Computed values

V(110) (Im-3m) on an InSe(0001) (P-6m2) substrate, coincidence cell 2 was studied in r²SCAN+rVV10, where its d_min (film–substrate) equals 2.40 angstrom and its interface dipole potential equals -0.0306 eV.

Fm-3m Cu(100) on Pna21 CdP2(100) was studied in r²SCAN+rVV10, where its d_min (film–substrate) equals 2.24 angstrom and its interface dipole potential equals 0.637 eV.

TaN(10-10) (P-62m) on a PbSe(100) (Fm-3m) substrate, coincidence cell 2 was studied in r²SCAN+rVV10, where its d_min (film–substrate) equals 2.48 angstrom.

Within r²SCAN+rVV10, Pd2Si(10-10) (P-62m) on a Sr(10-10) (P6_3/mmc) substrate, coincidence cell 2 is found to have a d_min (film–substrate) of 2.85 angstrom and a contact potential difference of 2.02 eV.